monoclinic ZnGaInO4 in P2/m, tin–zinc complex (Sn_Ga–Zn_Ga), cation-ordered cell, M = 1 μB at charge +1, M = 0 μB at charge 0 | r2SCAN (remark: one charge would lose its carrier to a band; depends on the cell's size; such values missed their lab check) | ħω_eff, charge state q = +1, along the +1/0 configuration coordinate 27 meV | reorganization energy in charge state 0, from the optimized geometry of charge state +1 0.32 eV | HR factor, q = 0, starting at the q = +1 geometry 5.6 | ħω_eff, charge state q = 0, along the +1/0 configuration coordinate 34 meV | photoluminescence linewidth at 0 K for recombination of a conduction-band electron with the defect in charge state +1 0.34 eV
zincite (ZnO), nitrogen–hydrogen complex (N_O–H_i), spin-polarized, total moment 1 μB at charge state +1 and 0 μB at charge state 0, not the lowest-energy structure but a metastable one at charge state 0 | r2SCAN (remark: one charge would lose its carrier to a band; such values missed their lab check) | ħω_eff, charge state q = +1, along the +1/0 configuration coordinate 19 meV | reorganization energy in charge state 0, from the optimized geometry of charge state +1 0.30 eV | HR factor, q = 0, starting at the q = +1 geometry 6.6 | ħω_eff, charge state q = 0, along the +1/0 configuration coordinate 25 meV | photoluminescence linewidth at 0 K for recombination of a conduction-band electron with the defect in charge state +1 0.31 eV
bixbyite In2O3, nitrogen–hydrogen complex (N_O–H_i), spin-polarized, total moment 0 μB at charge state +2 and 1 μB at charge state +1, not the lowest-energy structure but a metastable one at charge state +2 | r2SCAN (remark: one charge is never the lowest (negative U); one vibration describes it poorly; such values missed their lab check) | ħω_eff, charge state q = +2, along the +2/+1 configuration coordinate 54 meV | ħω_eff, charge state q = +1, along the +2/+1 configuration coordinate 36 meV
m-HfO2, titanium–nitrogen complex (Ti_Hf–N_i), N↑ − N↓ equivalent to 1 μB at q = +2 and 0 μB at q = +1 | r2SCAN (remark: a lower electronic state was found; such values missed their lab check) | ħω_eff, charge state q = +2, along the +2/+1 configuration coordinate 37 meV | reorganization energy in charge state +1, from the optimized geometry of charge state +2 2.12 eV | HR factor, q = +1, starting at the q = +2 geometry 35 | ħω_eff, charge state q = +1, along the +2/+1 configuration coordinate 58 meV | photoluminescence linewidth at 0 K for recombination of a conduction-band electron with the defect in charge state +2 0.47 eV
anatase (TiO2), aluminum-on-titanium substitution (Al_Ti), N↑ − N↓ equivalent to 1 μB at q = 0 and 0 μB at q = -1 | r2SCAN (remark: the same atoms are lower as another defect; such values missed their lab check) | ħω_eff, charge state q = 0, along the 0/-1 configuration coordinate 35 meV | reorganization energy in charge state -1, from the optimized geometry of charge state 0 1.18 eV | HR factor, q = -1, starting at the q = 0 geometry 21 | ħω_eff, charge state q = -1, along the 0/-1 configuration coordinate 51 meV | photoluminescence linewidth at 0 K for recombination of a conduction-band electron with the defect in charge state 0 0.64 eV
diamond cubic Si in Fd-3m, gold–sodium complex (Au_Si–Na_i), N↑ − N↓ equivalent to 1 μB at q = +1 and 0 μB at q = 0 | r2SCAN (remark: the spin is unsure; such values missed their lab check) | ħω_eff, charge state q = +1, along the +1/0 configuration coordinate 21 meV | reorganization energy in charge state 0, from the optimized geometry of charge state +1 0.10 eV | HR factor, q = 0, starting at the q = +1 geometry 5.2 | ħω_eff, charge state q = 0, along the +1/0 configuration coordinate 19 meV | photoluminescence linewidth at 0 K for recombination of a conduction-band electron with the defect in charge state +1 0.10 eV
4H-SiC, aluminum–germanium complex (Al_Si–Ge_Si), hh configuration (hexagonal Si site + hexagonal Si site), total magnetic moment 1 μB for q = 0 and 0 μB for q = -1 | HSE06 (remark: the pair isn't bound at some charges; such values missed their lab check) | ħω_eff, charge state q = 0, along the 0/-1 configuration coordinate 49 meV | reorganization energy in charge state -1, from the optimized geometry of charge state 0 0.20 eV | HR factor, q = -1, starting at the q = 0 geometry 2.4 | ħω_eff, charge state q = -1, along the 0/-1 configuration coordinate 64 meV | photoluminescence linewidth at 0 K for recombination of a conduction-band electron with the defect in charge state 0 0.33 eV
rhombohedral AlLaO3, vacant lanthanum site (Va_La), N↑ − N↓ equivalent to 5 μB at q = +2 and 4 μB at q = +1 | HISS (remark: such values missed their lab check) | ħω_eff, charge state q = +2, along the +2/+1 configuration coordinate 27 meV | reorganization energy in charge state +1, from the optimized geometry of charge state +2 1.37 eV | HR factor, q = +1, starting at the q = +2 geometry 39 | ħω_eff, charge state q = +1, along the +2/+1 configuration coordinate 30 meV